Computed values

* complex of added H and an O dangling bond (two Hf nearest neighbors) in the vicinity of the a-HfO2/single-layer WS2 interface, distance from interface 2 into the amorphous HfO2: 1.5 Å: r2SCAN+rVV10 (remark: one site in one model; a lower structure may be missing; not checked against measurements) binding energy (positive if bound) relative to interstitial H 5.6 Å into the amorphous HfO2 (Fermi level at the VBM of monolayer WS2) 0.63 eV, binding energy (positive if bound) relative to interstitial H 5.6 Å into the amorphous HfO2 (Fermi level at mid-gap of monolayer WS2) 0.63 eV, binding energy (positive if bound) relative to interstitial H 5.6 Å into the amorphous HfO2 (Fermi level at the CBM of monolayer WS2) 0.63 eV